DFT results

Calculations on ordered Cs₀.₅Rb₀.₅AgTe in P3̄m1 (constrained to the CsKAg₂Te₂ lattice) with DD-r2SCANH yield a computed minimum direct energy gap of 1.473 eV.
Calculations on AsSe₂ in C2/m with HSE06+D3(BJ) yield a computed minimum direct energy gap of 1.429 eV.